DLPNO-CCSD(T)/CBS//B3LYP-D4 plus ωB97M-V/SMD solvation with no outer waters and a literature proton hydration energy gives H⁺ dissociation from aqueous [ZnCl₃(H₂O)]⁻ to form [ZnCl₃(OH)]²⁻ (remark: the same calculation in ωB97M-V/SMD missed its lab check; the method's mean absolute error on like measurements is 4.4 log units) a −log K_a at 25 °C of 13.5. r2SCAN-D4/SMD//B3LYP-D4 with 12 explicit outer waters predicts that the aqueous equilibrium H3PO2 ⇌ H2PO2⁻ + H⁺ (ligand, in any protonation state: hypophosphite) (remark: the method's mean absolute error on like measurements is 2.0 log units) has a −log K_a at 25 °C of 1.3. r2SCAN-D4/SMD//B3LYP-D4 with no outer waters and a literature proton hydration energy gives the formation of neutral [Sn(OH)₂(H₂O)] plus H₂O and H⁺ from the [Sn(OH)(H₂O)₃]⁺ cation in water (remark: the same calculation in ωB97M-V/SMD missed its lab check; the method's mean absolute error on like measurements is 4.0 log units) a −log K_a at 25 °C of 2.4. PBE0-D3(BJ)/SMD//B3LYP-D4 with 12 explicit outer waters predicts that the aqueous equilibrium [Cu(C2H3N3)(H2O)5]²⁺ ⇌ [Cu(C2H2N3)(H2O)5]⁺ + H⁺ (ligand, in any protonation state: 1,2,4-triazole) (remark: the same calculation in ωB97M-V/SMD missed its lab check; the method's mean absolute error on like measurements is 2.2 log units) has a −log K_a at 25 °C of 2.9. r2SCAN-D4/SMD//B3LYP-D4 with no outer waters and a literature proton hydration energy gives the aqueous equilibrium [AlF3(H2O)3] ⇌ [AlF3(OH)]⁻ + 2 H2O + H⁺ (remark: the same calculation in ωB97M-V/SMD missed its lab check; the method's mean absolute error on like measurements is 4.0 log units) a −log K_a at 25 °C of 1.9. ωB97M-V/SMD//B3LYP-D4 with no outer waters and a literature proton hydration energy predicts that the formation of neutral [CdCl(OH)(H₂O)₃] plus H₂O and H⁺ from the [CdCl(H₂O)₅]⁺ cation in water (remark: this method missed its lab check; the method's mean absolute error on like measurements is 4.1 log units) has a −log K_a at 25 °C of 9.2 and a standard Gibbs free energy of reaction at 25 °C of 52.6 kJ/mol. r2SCAN-D4/SMD//B3LYP-D4 with 12 explicit outer waters predicts that H⁺ dissociation from aqueous [NbO(O₂)(OH)₂(H₂O)₂]⁻ to form [NbO(O₂)(OH)₃(H₂O)]²⁻ (ligand, in any protonation state: peroxide) (remark: the same calculation in ωB97M-V/SMD missed its lab check; the method's mean absolute error on like measurements is 2.6 log units) has a −log K_a at 25 °C of 7.5. ωB97M-V/SMD//B3LYP-D4 with 12 explicit outer waters predicts that the reaction [MoO₂Cl(OH)(H₂O)₂] ⇌ [MoO₃Cl]⁻ + 2 H₂O + H⁺ in aqueous solution (remark: this method missed its lab check; the method's mean absolute error on like measurements is 1.6 log units) has a −log K_a at 25 °C of 5.4 and a standard Gibbs free energy of reaction at 25 °C of 31.0 kJ/mol.